Relaxed structures from a DFT study of interstitial O near the interface of amorphous Al2O3 on amorphous InGa3Zn2O8

They can include metastable forms and reference structures, such as a clean host or a free molecule. Learned potentials proposed many of the starting structures, and made any amorphous part.

A periodic cell (Al104Ga60In20O317Zn40, charge +2, net moment 2 μB), relaxed in HSE06:
541
Lattice="11 11 0 -11 11 0 0 0 25.3497" pbc="T T T"
Ga -2.652 3.961 0.213
O -3.155 9.367 0.199
O 7.874 9.361 0.225
O 0.263 9.913 0.266
Ga -2.664 14.952 0.266
O 0.277 20.898 0.295
In 2.51 3.907 0.422
In 2.524 14.894 0.393
O -5.447 7.186 0.571
Zn -3.512 11.297 0.643
O 5.617 7.193 0.716
Zn 7.558 11.306 0.723
Zn -7.427 11.698 0.7
Zn 3.569 11.686 0.682
Ga -1.434 9.097 0.916
Ga -5.473 16.25 0.94
Ga 5.531 16.236 0.933
Ga -1.415 20.082 0.933
Ga 3.416 7.344 0.974
Ga 3.469 18.338 0.954
O -2.071 5.514 1.124
O 3.673 5.479 1.112
O -2.042 16.51 1.11
O 3.678 16.463 1.101
In -0.037 6.198 1.227
O 1.493 7.723 1.162
O -5.209 14.202 1.193
O 5.8 14.194 1.184
O 1.543 18.727 1.163
In 0 17.203 1.254
O -2.048 2.882 1.592
O -2.004 13.871 1.6
Zn -0.099 2.882 1.676
O -7.716 10.123 1.75
O 3.263 10.127 1.745
O 0.34 12.006 1.732
O -8.039 13.318 1.689
O 2.968 13.313 1.672
Zn -0.053 13.893 1.67
O 0.328 0.999 1.755
Zn -9.557 9.685 1.909
Zn 1.421 9.694 1.881
O -2.028 10.553 2.116
O 8.986 10.534 2.158
O -4.725 11.37 2.178
O 6.296 11.358 2.206
O 0.727 4.489 2.338
O -1.13 7.811 2.319
O 0.749 15.496 2.346
O -1.112 18.8 2.329
Ga -4.953 13.112 2.611
Ga 6.055 13.105 2.605
Zn -2.702 6.443 2.748
O -7.043 7.814 2.73
O 3.924 7.827 2.733
O -5.009 5.546 2.752
O -5.009 16.52 2.771
Zn -2.694 17.412 2.761
O -3.768 8.033 3.022
O 7.252 8.006 3.094
Ga -0.726 11.395 3.121
Ga 10.297 11.372 3.159
Zn -2.345 3.712 3.263
Ga -5.377 7.311 3.343
Ga 5.611 7.301 3.286
Zn -2.287 14.657 3.302
In -3.709 10.03 3.445
Ga -7.139 9.9 3.459
Ga 3.844 9.896 3.45
In 7.295 10.008 3.494
Ga -8.174 13.027 3.473
Ga 2.832 13.039 3.458
O 0.362 9.854 3.583
O 0.395 20.846 3.626
O 4.661 13.565 3.84
O 0.944 6.743 3.883
O -3.719 13.455 3.935
O 7.283 13.464 3.938
O -6.345 13.559 3.855
Zn -6.221 15.596 3.901
Zn 4.784 15.6 3.886
O 0.954 17.746 3.866
Ga -0.292 8.093 3.954
Ga -0.288 19.091 3.973
Ga 1.253 4.834 4.071
O 2.872 11.378 4.141
Ga 1.27 15.844 4.083
O -8.127 11.365 4.151
O -0.983 1.837 4.288
O -2.315 5.275 4.29
Zn 2.805 7.142 4.27
O -0.996 12.862 4.264
O -2.292 16.246 4.295
Zn 2.806 18.151 4.252
O -5.565 9.755 4.38
O 5.414 9.758 4.382
O 1.752 2.965 4.583
O 1.766 13.982 4.575
O 3.097 5.215 4.651
O 3.119 16.237 4.658
O -2.37 10.687 4.929
O -8.015 8.913 4.998
O 2.938 8.927 4.994
O 8.641 10.679 4.968
O 5.119 7.22 5.116
Zn 1.589 10.354 5.101
O -5.807 7.22 5.161
Zn -9.366 10.332 5.171
Ga -2.685 12.529 5.205
Ga 8.321 12.53 5.199
Ga 5.498 13.477 5.539
O -0.965 8.034 5.633
Ga -5.507 13.479 5.552
O -5.081 15.281 5.615
O 5.915 15.283 5.599
O -0.958 19.035 5.643
O 0.523 4.711 5.816
O 0.545 15.736 5.831
Zn -0.278 2.912 5.856
Ga 4.584 8.841 5.941
Zn -0.293 13.947 5.862
Ga -6.37 8.843 5.954
O -4.351 12.173 6.1
O 6.655 12.171 6.098
In -3.187 5 6.191
In -3.172 16.002 6.202
Zn 4.816 5.876 6.403
Zn 4.81 16.861 6.416
O -2.24 2.875 6.489
In 2.451 3.878 6.5
O -2.235 13.87 6.488
In 2.452 14.872 6.511
Zn -0.247 6.347 6.579
Zn -0.214 17.385 6.63
In -1.876 9.591 6.688
In 9.17 9.591 6.736
O 0.582 10.305 6.694
O -6.941 13.452 6.731
O 4.066 13.454 6.716
O 0.719 21.275 6.815
O -6.448 10.433 6.982
O 4.536 10.433 6.962
O -3.896 9.184 7.23
O 7.146 9.211 7.265
Ga -4.675 10.83 7.341
Ga 6.297 10.819 7.33
O 0.97 13.49 7.438
O 0.976 2.503 7.467
O -1.817 5.75 7.463
O 1.307 7.074 7.51
O -1.789 16.733 7.472
O -4.678 17.036 7.639
O 1.363 18.086 7.553
O 3.631 5.102 7.722
O -4.683 5.998 7.667
Zn 1.507 11.616 7.749
O 3.645 16.076 7.74
O -6.771 8.038 7.761
O 4.228 8.046 7.753
Ga 0.855 8.773 7.786
Zn -9.521 11.637 7.909
Ga 0.947 19.774 7.95
O -2.131 11.275 8.056
O 8.995 11.298 8.099
Ga -6.537 12.92 8.431
Ga 4.454 12.919 8.422
O -0.885 8.903 8.498
In -2.935 13.226 8.476
In 8.051 13.204 8.451
O -0.844 19.815 8.478
Ga -7.108 9.764 8.647
Ga 3.869 9.782 8.644
Zn 2.88 6.715 8.693
O -4.86 12.158 8.682
O 6.136 12.152 8.668
Zn 2.907 17.663 8.742
In -4.824 7.824 8.761
In 6.188 7.844 8.761
O 2.053 9.521 8.908
O -7.801 11.714 8.907
O 3.16 11.736 8.857
Ga 5.456 15.816 8.95
Ga -5.536 15.854 8.918
O -3.871 14.997 9.035
O -3.869 3.971 9.089
Ga 0.368 2.787 9.212
Zn -2.227 5.128 9.21
O -8.876 9.467 9.167
Ga 0.38 13.743 9.206
Zn -2.205 16.127 9.232
O -1.358 3.23 9.543
O -1.333 14.232 9.533
O 5.466 9.693 9.628
O -6.503 14.314 9.623
O 4.494 14.279 9.647
O -5.539 9.668 9.672
O 0.272 11.874 9.676
O 0.337 0.923 9.774
Ga -1.38 10.934 9.755
Ga 9.66 11.004 9.834
O 1.55 4.054 9.866
O 4.843 6.306 9.945
Ga -1.515 7.942 9.924
O 1.611 14.941 9.868
Ga -1.512 18.904 9.904
O -6.135 6.277 9.977
O -3.236 7.367 9.978
O -3.226 18.305 9.965
Zn 1.946 11.046 10.341
O -0.998 6.256 10.407
O -0.953 17.239 10.416
Zn 6.285 11.238 10.544
Zn -4.663 11.254 10.516
O -2.745 12.02 10.531
O 8.2 12.021 10.543
Zn -8.759 11.11 10.554
O 2.099 6.956 10.651
O 2.126 17.872 10.669
Ga 3.086 3.457 10.762
Ga 3.091 14.314 10.831
O -1.215 9.489 11.007
O -1.217 20.484 10.961
In 0.706 5.494 11.212
In 0.719 16.372 11.205
O 3.002 9.809 11.333
O -8.657 12.904 11.437
O 2.441 12.723 11.516
In -2.003 2.654 11.633
Zn -3.14 6.338 11.701
O -7.942 9.821 11.719
In -1.834 13.579 11.681
Zn -3.145 17.283 11.73
Ga 4.442 6.389 11.75
Ga 4.459 17.296 11.784
Ga 2.212 8.313 11.924
Ga 2.248 19.217 11.936
O 3.565 4.698 12.035
O -0.14 3.639 12.084
O -5.558 11.815 12.121
O 5.339 12.024 12.07
O -0.029 14.53 12.087
O -2.825 15.414 12.14
O 3.603 15.603 12.053
O -2.88 4.476 12.163
Ga 0.802 2.036 12.404
O -4.901 6.848 12.44
O 6.087 6.886 12.405
Zn 3.687 11.162 12.524
O -0.729 1.095 12.709
O -0.711 12.016 12.822
Ga 1.065 12.496 12.797
Ga -1.134 20.059 12.773
Ga -1.134 9.138 12.86
Zn -6.449 10.134 12.901
O 3.514 7.48 12.986
O -2.494 7.862 12.997
O 0.632 8.356 13.017
O 3.543 18.383 13.015
O -2.496 18.825 12.953
O 0.642 19.301 12.977
O 0.627 5.689 13.306
O 0.751 16.599 13.307
Ga -4.807 12.811 13.417
Ga 6.18 12.848 13.437
Ga 6.742 8.217 13.527
O 1.987 11.031 13.513
Ga -4.226 8.075 13.646
O -9.055 11.217 13.601
O -7.996 11.772 13.613
O -2.96 13.072 13.645
O 8.029 13.111 13.615
O -5.008 14.611 13.685
O 6.585 10.007 13.784
O 5.979 14.65 13.758
Zn -6.862 15.126 13.752
Al -3.173 15.053 13.83
Zn 4.098 15.134 13.812
Al -3.216 4.113 13.856
O -4.73 9.87 13.877
Al 0.16 15.037 13.854
O 1.277 2.774 13.984
Al 0.125 4.15 13.965
O 1.365 13.75 14.045
Al 0.72 7.102 14.303
O 9.767 10.042 14.331
Al 0.758 18.034 14.254
O -1.329 10.01 14.475
Ga 9.456 11.958 14.51
O -1.519 4.072 14.635
Ga -1.582 11.926 14.588
O -1.464 15.024 14.597
O -3.533 5.626 14.822
Al 3.77 7.491 14.826
O -7.629 9.32 14.797
O -3.505 16.565 14.8
Al -7.245 7.551 14.931
O 4.219 5.685 15.015
O 5.806 7.589 15.101
O 3.422 9.291 15.1
Al 2.053 10.453 15.144
O -5.524 12.324 15.131
O 5.534 12.325 15.138
O 4.178 16.702 15.094
O -5.238 7.566 15.179
O -0.67 18.241 15.228
O 2.119 6.807 15.269
Al 6.502 10.809 15.317
O 2.089 17.834 15.341
O -0.654 7.268 15.364
Al -4.659 10.786 15.427
O 3.287 3.404 15.48
O 3.31 14.406 15.527
Al -5.113 16.772 15.638
Al -5.146 5.752 15.689
Al -2.205 6.457 15.743
Al -8.763 10.231 15.729
Al -2.203 17.438 15.714
Al -1.041 19.955 15.74
O -0.475 1.926 15.838
Al 1.44 2.501 15.765
O 0.841 4.312 15.794
Al 2.558 5.123 15.84
Al 1.508 13.491 15.816
O -3.027 11.313 15.909
O 8.108 11.342 15.887
O -0.463 12.882 15.872
O 0.836 15.272 15.857
Al 2.526 16.116 15.866
Al -1.027 8.982 15.98
O 0.72 9.624 16.017
O -8.748 11.948 16.048
O -2.723 8.181 16.098
O 2.325 11.932 16.054
O -2.662 19.193 16.093
Al -6.21 13.686 16.167
Al 4.814 13.667 16.177
O 0.622 20.576 16.174
Al -1.228 3.53 16.404
Al -1.159 14.536 16.375
O 5.795 9.769 16.526
O -5.167 15.104 16.494
O 5.836 15.097 16.523
O -5.328 9.725 16.637
Al 6.658 8.189 16.742
Al 4.125 9.33 16.743
Al -4.367 8.171 16.763
O -2.856 13.834 16.946
O -1.96 16.154 16.94
O -2 5.159 16.961
O 4.099 7.615 17.005
O 8.118 13.836 16.98
O -6.994 7.65 17.096
O -4.301 6.343 17.234
O -4.248 17.35 17.178
Al -3.655 4.389 17.407
Al -3.631 15.383 17.362
O -8.161 10.127 17.465
Al -2.995 12.168 17.475
Al 8.042 12.16 17.468
O 2.629 5.283 17.587
O 2.964 10.172 17.64
O 2.606 16.236 17.617
O 1.586 2.59 17.747
Al -6.681 9.26 17.655
Al 1.218 9.603 17.746
O -6.646 12.916 17.661
O 4.39 12.912 17.671
O 1.616 13.546 17.763
Al 2.764 12.002 17.91
Al -8.306 12.071 17.921
Al 1.019 20.555 17.95
Al 2.926 6.955 18.137
O -0.745 9.108 18.065
O -0.626 3.464 18.188
O 1.469 7.942 18.222
O -0.593 14.459 18.195
Al 2.838 17.881 18.169
O 6.624 11.574 18.339
Al 1.27 4.341 18.357
O -4.399 11.571 18.372
O -1.541 11.81 18.424
Al 1.232 15.298 18.366
O 1.452 18.919 18.359
O -0.713 20.092 18.405
O -4.128 8.495 18.511
O 6.939 8.505 18.474
O 9.441 11.803 18.499
Al 0.012 12.784 18.507
Al -0.017 1.814 18.553
O 0.189 5.722 18.573
O -10.012 11.236 18.593
O 0.98 11.186 18.565
O 0.191 16.717 18.639
Al -0.17 7.429 18.947
Al -3.693 17.795 18.943
Al -1.46 5.055 18.959
Al -3.674 6.79 18.965
Al -1.467 16.025 18.97
O -3.414 4.764 19.116
O -1.93 6.861 19.083
O -3.423 15.711 19.089
O -1.958 17.805 19.13
Al -0.227 18.403 19.076
Al -5.791 12.504 19.211
Al 5.218 12.521 19.216
Al -1.41 10.274 19.316
O -6.351 9.335 19.417
Al 6.455 10.024 19.392
Al 9.501 10.282 19.453
O 4.809 9.318 19.649
Al -4.516 9.975 19.559
O -7.567 11.873 19.623
O 3.467 11.911 19.669
O 3.529 6.777 19.764
O 3.556 17.743 19.77
O 1.958 4.248 20.07
O -4.95 6.406 20.139
O 6.016 6.38 20.078
O 6.063 13.865 20.133
O 1.959 15.23 20.084
O -2.883 10.2 20.225
O 0.568 12.886 20.223
O -4.965 13.815 20.186
O 0.553 1.925 20.252
O 8.005 10.072 20.279
Al 1.108 11.14 20.455
Al -9.952 11.189 20.518
Al -4.793 15.631 20.527
Al 6.228 15.649 20.546
Al -6.048 7.765 20.578
Al 4.983 7.791 20.631
O -8.874 9.743 20.568
O 2.206 9.728 20.594
O -5.336 11.359 20.607
O 5.77 11.428 20.625
O -1.133 4.697 20.676
O 0.269 7.492 20.661
O -0.432 10.307 20.747
Al 3.884 10.45 20.68
Al -7.169 10.457 20.715
O -1.123 15.682 20.699
Al 3.018 5.493 20.829
Al 3.032 16.452 20.839
O 0.212 18.454 20.787
O -0.514 21.413 20.857
O -4.683 8.814 21.206
Al 1.403 13.993 21.245
Al 1.372 3.056 21.262
O 4.44 4.58 21.386
O 4.453 15.537 21.374
Al 0.112 5.839 21.536
Al 1.804 8.148 21.529
Al 6.661 12.765 21.485
Al 1.771 19.159 21.547
O 6.334 8.516 21.611
Al -4.348 12.687 21.558
Al 0.152 16.769 21.594
O -7.3 8.324 21.8
O 1.868 6.244 21.926
O 3.671 8.168 21.876
Al 7.672 9.518 21.929
Al -3.307 9.671 21.872
O 1.93 17.273 21.936
O -3.727 4.84 22.031
O 8.337 13.313 21.979
O -2.675 13.375 21.955
O -3.755 15.885 22.032
Al -2.042 4.185 22.144
Al -2.092 15.214 22.109
O 2.779 13.411 22.246
O -9.915 11.429 22.302
O 1.095 11.418 22.251
O -8.253 13.472 22.263
O 0.461 3.987 22.404
O 0.563 14.992 22.401
O 3.998 10.9 22.491
O -7.058 10.958 22.503
Al -0.294 10.217 22.573
Al -0.305 21.192 22.641
O -1.849 9.115 22.712
O -3.935 11.144 22.737
Al 4.224 14.336 22.652
Al -6.792 14.386 22.67
O -1.817 20.017 22.73
O -1.147 6.069 22.753
O 5.708 13.405 22.844
O 7.177 11.073 22.851
O -5.323 13.429 22.862
O -1.132 16.925 22.859
O 0.875 8.843 23.023
Al 2.567 11.794 23.038
O 0.908 19.853 23.049
Al -8.463 11.865 23.079
O -5.885 6.478 23.174
Al -4.355 5.78 23.4
Al -6.725 7.949 23.422
Al -4.371 16.784 23.436
O 5.051 6.379 23.451
Al -1.676 7.513 23.521
Al 4.287 7.914 23.479
Al 5.451 10.805 23.539
Al -5.574 10.858 23.505
Al 8.506 12.334 23.471
Al -2.247 12.743 23.568
Al -1.667 18.435 23.565
O -1.696 3.791 23.942
O 10.008 11.462 23.902
O -0.937 11.568 23.878
O -1.67 14.587 23.919
O -3.365 7.153 23.952
O -5.501 9.155 24.004
O -3.35 18.111 24.028
Al 0.069 3.97 24.082
O 5.468 9.139 24.137
Al 0.098 14.993 24.064
O -6.907 14.476 24.43
O 4.117 14.487 24.403
O -8.029 8.029 24.593
O 2.951 8.049 24.627
O -8.864 11.572 24.726
O 2.148 11.552 24.689
O -4.325 4.629 24.806
Al 1.112 8.413 24.768
Al -5.25 13.586 24.772
Al 5.759 13.571 24.768
O -4.293 15.599 24.82
Al 1.136 19.403 24.787
O -5.832 11.851 24.931
O 5.153 11.856 24.915
O -3.436 12.93 24.87
O 7.569 12.896 24.865
O 0.957 5.155 25.011
O -0.681 7.73 24.975
Al -4.357 8.214 24.999
O 0.964 16.175 25.008
O -0.642 18.704 24.986
O 0.534 2.597 25.081
Al 6.658 8.196 25.066
O 0.596 13.626 25.073
Al 0.452 11.77 25.229
Al 0.428 0.758 25.255
